We ran rev-vdW-DF2 on adsorbed CHCHCHCHCH on Rh(111) and found that its nearest-neighbour C_ads–Rh_surf distance is 2.01 Å and its longest C–C bond in the adsorbed species is 1.46 Å.